According to r2SCAN meta-GGA, an ordered substitutional alloy with Mn occupying 1/8 of the Ga sites in GaAs [F-43m, #216] (neutral Ga7MnAs8 cell of symmetry F-43m, in tension along [111], other stresses relaxed) has a shortest Ga-As distance (among the unstrained crystal's neighbours, at the highest stress) of 2.45 Å, a longest Ga-As distance (among the unstrained crystal's neighbours, at the highest stress) of 2.89 Å, a shortest Mn-As distance (among the unstrained crystal's neighbours, at the highest stress) of 2.54 Å and a longest Mn-As distance (among the unstrained crystal's neighbours, at the highest stress) of 2.71 Å.